Simulation summary

Compound, System, Method, Remark, "Decadic logarithm of the rate of uptake on H-terminated Si normalised to that on SiO₂ (lower bound, 150 °C)", "Decadic logarithm of the rate of uptake on H-terminated Si normalised to that on SiO₂ (lower bound, 250 °C)", "Decadic logarithm of the rate of uptake on H-terminated Si normalised to that on SiO₂ (lower bound, 350 °C)", Upper-bound log10 relative uptake rate on H-passivated Si with respect to SiO₂ at 150 °C, Upper-bound log10 relative uptake rate on H-passivated Si with respect to SiO₂ at 250 °C, Upper-bound log10 relative uptake rate on H-passivated Si with respect to SiO₂ at 350 °C
H/Si(100)-(2×1) (1 H per dimer atom) vs a-SiO₂ (OH density 4.1 nm⁻²), "initial uptake of (benzene)(1,3-cyclohexadiene)ruthenium with no inhibitor, precursor pressure at the surface 10 Pa", transition-state theory on HSE06-D3(BJ)//r²SCAN+rVV10 (no better than guessing on published processes), "r2SCAN+rVV10 missed its lab check on sticking probabilities; first steps on ideal surfaces, not a film's selectivity; one patch of a glass that a learned potential made; the limits are for a further step that takes 1 s or no time; the slab has a lower form; this approach missed its lab check on selectivity; uptake on H-terminated Si may be too low; uptake on SiO2 may be too low", -10.4, -10.5, -9.7, -2.4, 0.8, 3.0